DFT results

formula & space group & system & method & result \\
\hline
N$_{4}$Si$_{3}$ & - & primary knock-on nitrogen atom, β-Si3N4 structure, off the threefold axes, bonded to 3 Si, 182-atom cell at 0 K, kicked about 3° off [0001], 34° from pointing at a bonded neighbour, on a line that passes 0.1 Å from the N atom 2.9 Å ahead, one trajectory after a recoil of 20.6 eV & r2SCAN molecular dynamics & kinetic energy of the primary knock-on atom at 26.78 fs 0.17 eV; kinetic energy of the primary knock-on atom at 40.1 fs 0.74 eV; kinetic energy of the primary knock-on atom at 57.73 fs 1.02 eV; kinetic energy of the primary knock-on atom at 88.48 fs 0.28 eV; kinetic energy of the primary knock-on atom at 130.59 fs 0.59 eV; kinetic energy of the primary knock-on atom at 196.66 fs 0.08 eV \\
cubic GeSi & F-43m & primary knock-on germanium atom, bonded to 4 Si, 144-atom cell at 0 K, kicked along [-0.2 -1 -0.57], 29° from pointing at a bonded neighbour, on a line that passes 1.2 Å from the Si atom 2.1 Å ahead, one trajectory after a recoil of 22.6 eV & r2SCAN molecular dynamics & kinetic energy of the primary knock-on atom at 665.39 fs 0.35 eV; kinetic energy of the primary knock-on atom at 999.11 fs 0.30 eV \\